BaAgP$_3$O$_9$ (space group P2$_1$2$_1$2$_1$), carbon substituting for oxygen (CO), Wyck. 4a, frac. coords. 0.08 0.4 0.77 by HSE06 (remark: further charges may be stable) => (0/1−) charge transition level above the VBM 1.64 eV
ordered Ga$_{0.5}$Al$_{0.5}$Sb (space group I-42d), antimony antisite on the gallium site (SbGa) by DD-RSH-CAM => (2+/1+) charge transition level above the VBM 0.44 eV, (1+/0) charge transition level below the CBM 0.66 eV, (0/1−) charge transition level above the VBM 1.38 eV, (0/1−) charge transition level below the CBM 0.09 eV